DFT results

Compound & Symmetry & Case & Theory & Defect formation enthalpy ΔH$_f$ [eV] \\
\hline
SnGe$_4$S$_4$Se & Cm & neutral germanium monovacancy (V$_{\mathrm{Ge}}$) (site 1 of 4), pure-element reservoirs, 30-atom supercell & rVV10 & 0.80 \\
Hg2Zn4SeTe5 & P3m1 & neutral Zn-on-Hg antisite (next to 3 Se and 1 Te), 48-atom cell, from the pure elements & PBEsol & -0.65 \\
MgRh$_4$Al$_3$ & P4/mmm & neutral helium interstitial defect (He$_{\mathrm{i}}$), pure-element reservoirs, 32-atom supercell & PBEsol & 4.93 \\
Mg4SnSiO8 & P3m1 & neutral O vacancy (site 3 of 4), 42-atom cell, from the pure elements & PBEsol & 6.12 \\